DFT results

Crystal & Case & Functional & ΔE$_{ZPE}$ for the barrier measured from the adsorbed state [eV] & Difference in zero-point vibrational energy between the transition state and the separated reactants [eV] & ZPE correction to E$_{ads}$ before reaction [eV] & Zero-point correction to ΔE$_{r}$, infinitely separated reactants to product [eV] \\
\hline
Si(100)-(2×1), with one Cl on each dimer atom & etch step (*Si)2(*SiCl)SiCl + HCl(g) → (*Si)(*SiCl)SiCl2 + *SiH (HCl breaking the Si-Si back bond), 1.18 nm² cell & r²SCAN+rVV10 & -0.05 & -0.03 & 0.02 & 0.06 \\